HSE06 run on zinc-blende manganese monoselenide finished: largest atomic moment = 4.40 μB, magnetisation = 0.00 T, lead of parallel spins over the best other order = -83 meV per magnetic atom
HSE06 run on Ba2BeH6 (space group I-42m) finished: computed band gap = 4.0 eV
r2SCAN+rVV10 run on bcc elemental antimony finished: formation energy = 0.3 eV per atom [experimental value: Sb (amorphous, IV explosive): formation enthalpy 2.54 kcal/mol, or 0.11 eV/atom (298 K)]
r²SCAN run on Nb3B4H4 (space group Cmmm), no spin finished: shear modulus = 53 GPa, Young's modulus = 128 GPa
r²SCAN run on DyMn4O8 (space group Cm) finished: formation energy = -2.4 eV per atom
r²SCAN run on B20 CoSi (space group P213) finished: net magnetic moment = 0.0 μB per atom
r2SCAN+rVV10 run on HS2O4Cl3 (space group P-1) finished: density = 2.23 g/cm³, energy above competing phases = 123 meV/atom, cohesive energy = 3.19 eV/atom
r²SCAN run on Cs2Na2IrO4 (space group C2/m) finished: largest atomic moment = 1.19 μB, magnetisation = 0.00 T, lead of parallel spins over the best other order = -10 meV per magnetic atom